Calculations on the gas-phase ion-pair formation e⁻ + BBr3(PMe3) → BBr2(PMe3)⁺ + Br⁻ + e⁻ with CCSD(T)//ωB97X-D3(BJ) (remark: not checked against measurements) yield a thermochemical threshold energy at 0 K of 6.13 eV.
With ωB97M-V//ωB97X-D3(BJ), we obtain for the gas-phase dissociative ionization e⁻ + HfF(NMe2)2 → HfF(NMe2) + NMe2⁺ (rearranged) + 2 e⁻ (remark: not checked against measurements) a thermochemical threshold energy at 0 K of 9.48 eV.